Simulation summary

the Bethe-Salpeter equation for an X-ray absorption spectrum (on r²SCAN's bands) gives SOF2 (thionyl difluoride) (Pmn21) a BSE absorption cross-section at the first S K-edge peak of 0.73 Mb.
the Bethe-Salpeter equation for an X-ray absorption spectrum (on r²SCAN's bands) predicts that SiS2F12 (R-3) has a BSE absorption cross-section at the first S K-edge peak of 1.54 Mb.
the Bethe-Salpeter equation for an X-ray absorption spectrum (on r²SCAN's bands) predicts that (SF3)(BF4) (trifluorosulfonium tetrafluoroborate) (P213) has a BSE absorption cross-section at the first S K-edge peak of 1.49 Mb.